Calculated properties

crystal & symmetry & system & functional & remark & result \\
\hline
BeHgS$_{2}$ & P$\bar{4}$m2 & - & PBEsol & doubtful: two programs disagree under PBEsol & lattice thermal conductivity along the c axis at 300 K 2.462 W/(m K) \\
MoAlO$_{4}$ & Cmmm & - & r2SCAN & - & density of states within about 0.2 eV of the Fermi level 0.205 states/eV per atom \\
GaAlB$_{3}$N$_{5}$ & R3m & pressure: 10 GPa & r2SCAN & - & lowest optical phonon at the zone centre (negative if imaginary) 127.5 cm⁻¹ \\
beta-MoGe2 & I4/mmm & -1.6% uniaxial strain along [001] & PBEsol+DMFT & - & largest lasting moment of a d shell in the paramagnet 0.000 μB; largest instantaneous moment of a d shell 1.707 μB; mass enhancement of the quasiparticles 1.069 \\
3R-MoTe$_{2}$ & - & +3% biaxial (0001) strain at constant perpendicular cell length & LDA & - & energy relative to the unstrained cell 21.72 meV/atom; mean in-plane stress, positive in tension 4.604 GPa \\
Pb$_{4}$Se$_{3}$Te & Cmmm & - & LDA & - & volume 28.3 Å³ per atom \\
TaV5Pd4 & Cmmm & - & PET-MAD-S 1.6 (machine-learned potential) & - & formation energy -0.18 eV per atom \\
Ta4N2PAs & P-6m2 & - & HSE06 & - & formation energy -0.73 eV per atom \\
ThTlInF$_{6}$ & P$\bar{6}$ & - & SCAN+rVV10 & - & formation energy -3.31 eV per atom \\
AuAsCO & P2$_{1}$/m & - & r2SCAN+D3(BJ) & - & theoretical band gap 1.03 eV \\
Ca$_{2}$SnGeSe$_{4}$ & P2/m & -1.5% (001) biaxial strain & LDA & - & energy relative to the unstrained cell 3.023 meV/atom; mean in-plane stress, positive in tension -1.349 GPa \\
Pt$_{2}$AuCu & P4/mmm & - & PET-OMat-S (machine-learned potential) & - & elastic constant C44 47.18 GPa; Poisson's ratio (Hill average) 0.400; longitudinal speed of sound in a polycrystal 3.586 km/s; transverse speed of sound in a polycrystal 1.464 km/s; elastic Debye temperature 198.5 K \\